First-principles data

1. a-SiO2 (4.1 OH/nm²), Mg atom (bonded to 6 C, and to 2 O of the surface) of intact adsorbed MgCp2, areal coverage of 0.69 per square nanometer: r²SCAN ΔSCF on r²SCAN+rVV10 geometries (remark: not checked against measurements; one small patch, and a learned potential made the glass; the surface is metastable, as it has a lower form; partly dissociated, with a bond stretched by over 18%) core-level Mg 2p3/2 binding-energy shift (relative to Mg bonded to 10 C in gaseous MgCp2) -0.82 eV, initial-state part of the Mg 2p3/2 shift (relative to Mg bonded to 10 C in gaseous MgCp2) -0.19 eV, final-state (screening) part of the Mg 2p3/2 shift (relative to Mg bonded to 10 C in gaseous MgCp2) -0.63 eV
2. NH2- and NH-covered beta-phase Si3N4(0001) (6.0 and 6.0 per nm², respectively), Mg atom (bonded to 7 C, and to N of the surface) of intact adsorbed MgCp2, areal coverage of 0.67 per square nanometer: r²SCAN ΔSCF on r²SCAN+rVV10 geometries (remark: not checked against measurements; partly dissociated, with a bond stretched by over 18%) core-level Mg 2p3/2 binding-energy shift (relative to Mg bonded to 10 C in gaseous MgCp2) -1.94 eV, initial-state part of the Mg 2p3/2 shift (relative to Mg bonded to 10 C in gaseous MgCp2) -0.89 eV, final-state (screening) part of the Mg 2p3/2 shift (relative to Mg bonded to 10 C in gaseous MgCp2) -1.05 eV
3. clean (100)-oriented MgO surface, surface Mg atom (bonded to 5 O, and to N of the adsorbate; 0.2 Å above the adsorbate-free surface's top heavy atom; one of 3 alike) beside intact adsorbed Hf(NMe2)4, areal coverage of 0.71 per square nanometer: PBEsol ΔSCF on r²SCAN+rVV10 geometries (remark: its lab check passed, but had no case like this) core-level Mg 2p3/2 binding-energy shift (relative to the substrate's own line) 0.34 eV
4. Si(100)-2×1 surface saturated with H–Si–Si–NH2 dimers, all oriented the same way within a row, Mg atom (bonded to 7 C, and to 2 N of the surface) of intact adsorbed MgCp2, areal coverage of 0.85 per square nanometer: r²SCAN ΔSCF on r²SCAN+rVV10 geometries (remark: not checked against measurements; partly dissociated, with a bond stretched by over 18%) core-level Mg 2p3/2 binding-energy shift (relative to Mg bonded to 10 C in gaseous MgCp2) -2.25 eV, initial-state part of the Mg 2p3/2 shift (relative to Mg bonded to 10 C in gaseous MgCp2) -0.86 eV, final-state (screening) part of the Mg 2p3/2 shift (relative to Mg bonded to 10 C in gaseous MgCp2) -1.39 eV
5. hydroxyl-covered (0001) face of alpha-Al2O3 bearing 15.3 bridged OH groups per square nanometre, Mg atom (bonded to 5 C, and to 2 O of the surface) of intact adsorbed MgCp2, areal coverage of 0.73 per square nanometer: r²SCAN ΔSCF on r²SCAN+rVV10 geometries (remark: not checked against measurements; partly dissociated, with a bond stretched by over 18%) core-level Mg 2p3/2 binding-energy shift (relative to Mg bonded to 10 C in gaseous MgCp2) -1.45 eV, initial-state part of the Mg 2p3/2 shift (relative to Mg bonded to 10 C in gaseous MgCp2) -0.62 eV, final-state (screening) part of the Mg 2p3/2 shift (relative to Mg bonded to 10 C in gaseous MgCp2) -0.83 eV
6. bare Cu(111), Mg atom (in C5H5Mg; bonded to 5 C, and to 3 Cu of the surface) of reacted MgCp2 (split into C5H5Mg (on Cu) and C5H5 (on Cu)), coverage 1.14 per nm²: r²SCAN ΔSCF on r²SCAN+rVV10 geometries (remark: not checked against measurements; other products may be lower) core-level Mg 2p3/2 binding-energy shift (relative to Mg bonded to 10 C in gaseous MgCp2, after adding the adsorbate-free surface's work function) -1.88 eV, initial-state part of the Mg 2p3/2 shift (relative to Mg bonded to 10 C in gaseous MgCp2, after adding the adsorbate-free surface's work function) 0.70 eV, final-state (screening) part of the Mg 2p3/2 shift (relative to Mg bonded to 10 C in gaseous MgCp2, after adding the adsorbate-free surface's work function) -2.58 eV
7. bare Rh(111), Mg atom (bonded to 6 C, and to 3 Rh of the surface) of intact adsorbed MgCp2, coverage 1.01 per nm²: r²SCAN ΔSCF on r²SCAN+rVV10 geometries (remark: not checked against measurements; partly dissociated, with a bond stretched by over 18%; at best metastable, as a reacted form is lower) core-level Mg 2p3/2 binding-energy shift (relative to Mg bonded to 10 C in gaseous MgCp2, after adding the adsorbate-free surface's work function) -1.57 eV, initial-state part of the Mg 2p3/2 shift (relative to Mg bonded to 10 C in gaseous MgCp2, after adding the adsorbate-free surface's work function) 1.15 eV, final-state (screening) part of the Mg 2p3/2 shift (relative to Mg bonded to 10 C in gaseous MgCp2, after adding the adsorbate-free surface's work function) -2.72 eV
8. clean (10-10)-oriented AlN surface, Mg atom (bonded to 4 C, and to 2 N and Al of the surface) of intact adsorbed MgCp2, areal coverage of 1.08 per square nanometer: r²SCAN ΔSCF on r²SCAN+rVV10 geometries (remark: not checked against measurements; partly dissociated, with a bond stretched by over 18%) core-level Mg 2p3/2 binding-energy shift (relative to Mg bonded to 10 C in gaseous MgCp2) -0.79 eV, initial-state part of the Mg 2p3/2 shift (relative to Mg bonded to 10 C in gaseous MgCp2) 0.50 eV, final-state (screening) part of the Mg 2p3/2 shift (relative to Mg bonded to 10 C in gaseous MgCp2) -1.29 eV